First-principles data

Task: estimate the DFT (r2SCAN) result for the palladium silver antimonide Pd6Ag3Sb in C2/m.
Answer: magnetic moment 0.00 Bohr magnetons per atom

Q: What does DFT (r2SCAN) give for a (210) slab of Gd-Ni-Zn compound Gd2Ni2Zn in P4/mbm?
A: The work function Φ is 3.34 eV.

Task: estimate the r2SCAN+rVV10 result for Al4SnSb2Te in I-42m.
Answer: heat of formation -0.19 eV/atom

Q: What does r2SCAN+rVV10 give for a neutral palladium vacancy defect in half-Heusler TiPdSn?
A: The M_tot(with vacancy) − M_tot(pristine) is 0.00 μ_B.

Q: What does r2SCAN+rVV10 give for La4Se7S in P1?
A: The B0 is 70 GPa.

Task: estimate the DFT (r2SCAN) result for NbSiO4 in Amm2.
Answer: elastic shear modulus 76 GPa and modulus of elasticity in tension 192 GPa

Task: estimate the r2SCAN+rVV10 result for a (100)-oriented Cu2SeBr surface in I-42d.
Answer: work function Φ 5.84 eV

Q: What does the study of a defect (r2SCAN, against HSE06's band edges) give for gallium incorporated on the tin sublattice in Cd2SnSiP4 in I-4?
A: The defect formation energy at mid-gap under the most favorable growth conditions is 0.17 eV.

Task: estimate the the study of a defect (r2SCAN, against HSE06's band edges) result for the lithium interstitial in indium aluminum phosphide InAlP2 in P-4m2.
Answer: defect formation energy at mid-gap under the most favorable growth conditions 0.44 eV and formation energy of the interstitial with the Fermi level at midgap, referenced to the pure element -0.54 eV

Q: What does hybrid DFT (HSE06) give for Bi15InNb16O64 in P1?
A: The calculated band gap including spin-orbit coupling is 3.64 eV.

Q: What does DFT (r2SCAN) give for Gd2Si2O7 in P21/c?
A: The calculated density is 6.14 g/cc, the E_hull (compound itself excluded from the hull) is 12 meV/atom and the cohesive energy is 6.82 eV/atom.
When Gd2Si2O7 (Pna21) is measured, the density is 5.33 g/cm³ (directly measured density).

Task: estimate the DFT (r2SCAN) result for Sc4GeSe3 in I4/mmm.
Answer: calculated band gap Eg 0.00 eV

Q: What does DD-r2SCANH with spin-orbit coupling give for SrHf7O15 in P-1?
A: The calculated band gap Eg is 6.74 eV.

Task: estimate the DFT (r2SCAN) result for the titanium germanide TiGe2 in P6222.
Answer: B0 125 GPa

Q: What does hybrid DFT (HSE06) give for CaAl2Si2-type BaMg2As2?
A: The calculated direct band gap is 2.16 eV and the calculated band gap including spin-orbit coupling is 1.57 eV.

Q: What does DFT (r2SCAN) give for BiMoO4 in Pna21 (remark: the magnetic order is undecided)?
A: The highest magnetic moment on any atom is 0.48 μ_B, the magnetization is 0.13 T, the magnitude of the spin polarization at the Fermi level is 76 % and the energy advantage of parallel spin alignment over the best alternative arrangement is 2 meV per magnetic atom.